| Compound | Case | Theory | Remark | Initial-state ΔBE(O 1s) vs. the O mean in the defect-free film [eV] | O 1s BE shift (initial state only, same atom, defective minus pristine) [eV] |
|---|---|---|---|---|---|
| amorphous mixed oxide of indium, gallium and zinc in the atomic proportions 3:1:2 | O atom (bonded to 3 In and 1 Zn; 3.00 Å from the defect) at an O vacancy holding one H (charge +1; as H on metal; the missing O was bonded to 3 In; nearest metals In at 2.0 Å, In at 2.0 Å, In at 2.2 Å, Ga at 3.5 Å and Zn at 3.7 Å) | r²SCAN | not checked against measurements; a learned potential made the glass; without the cell's charged background, about 0.2 eV higher per unit of positive charge; with the core hole its sign may differ | 0.12 | 0.20 |